Computed values

r²SCAN run on BaPdSi3 [I4mm], (001)-oriented surface, outermost layer Pd, subsurface 2 Si finished: work function = 4.7 eV
r²SCAN run on Ag4InSc5 [P4/mmm], (001)-oriented surface, outermost layer Ag, subsurface Sc, Ag, Sc and In finished: work function = 4.0 eV